First-principles data

When interstitial Na at the coherent twin boundary on (111) in BP (F-43m) (a rotation twin, charge +1) is calculated with r2SCAN (VASP) (remark: not checked against measurements; uncertain by about 0.005 eV from the potential step across the fault), the segregation energy (on the lowest site in the fault, negative if bound, from the side of the polar fault on which the guest's energy is lower) is -1.002 eV. When the Al-terminated NiAl(100) slab with Mo substituted at one Al site 2.9 Å below the surface is calculated with rev-vdW-DF2 (remark: this method missed its lab check on pure metals), the segregation energy (from the like site 5.7 Å deep, negative if this site is favored) is -0.23 eV. We ran rev-vdW-DF2 on Si-terminated MnP-type RhSi(011) with one Si atom replaced by Nb at a depth of 2.6 Å (lattice parameters b < a < c) (remark: this method missed its lab check on pure metals; reference state: a whole plane shifted sideways, so it may depend on the slab's size) and found that its segregation energy (from the like site 4.2 Å deep, negative if this site is favored) is -0.73 eV. We ran BEEF-vdW on rescaled rev-vdW-DF2 geometries on a single nickel solute atom on a substitutional site 3.0 Å below the (100) surface of molybdenum (remark: the same calculation in rev-vdW-DF2 missed its lab check on pure metals; reference state: run without spin, though it may be magnetic) and found that its segregation energy (from the like site 4.6 Å deep, negative if this site is favored) is 0.00 eV. We ran r2SCAN on Al replacing Zr at the metal-centered coherent twin boundary (cations on the twin plane), (111), in ZrN (Fm-3m, cubic) (remark: not checked against measurements) and found that its segregation energy (on the site nearest the fault plane, negative if bound) is 1.572 eV, its segregation energy (on the lowest site near the fault, negative if bound) is -0.135 eV and its change in the fault energy per 1% of sites (estimated for a dilute random solution) is 18.5 mJ/m². When He interstitial at the (111) coherent twin boundary in Pt (Fm-3m, cubic) is calculated with RPBE on r2SCAN geometries (remark: not checked against measurements), the segregation energy (on the lowest site in the fault, negative if bound) is -0.525 eV. When Al at one N site 2.1 Å deep in the TiN(100) slab is calculated with RPBE on rescaled rev-vdW-DF2 geometries (remark: the same calculation in rev-vdW-DF2 missed its lab check on pure metals; metastable, as a structure with a displaced host atom lies over 1 eV lower; reference state: run without spin, though it may be magnetic), the segregation energy (from the like site 4.3 Å deep, negative if this site is favored) is -0.37 eV. When W-site V at the energy barrier top for 1/2[11-1] shear on (112) in W (Im-3m, cubic) is calculated with PBEsol on r2SCAN geometries (remark: not checked against measurements), the segregation energy (on the site nearest the fault plane, negative if bound) is 0.080 eV. We ran RPBE on rescaled rev-vdW-DF2 geometries on the Sc_Ni defect 0.3 Å beneath the Ni/Si-terminated (111) surface of NiSi (lattice constants ordered b < a < c, scandium displaced from the site upon relaxation) (remark: the same calculation in rev-vdW-DF2 missed its lab check on pure metals; a host atom moved far off its site; reference state: metastable, as a structure with a displaced host atom lies lower) and found that its segregation energy (from the like site 4.0 Å deep, negative if this site is favored) is -1.96 eV. We ran PBEsol on r2SCAN geometries on Ta-site Co at the energy barrier top for 1/2[1-11] shear on (110) in Ta (Im-3m, cubic) (remark: not checked against measurements; this method finds another magnetic state) and found that its segregation energy (on the site nearest the fault plane, negative if bound) is -0.014 eV.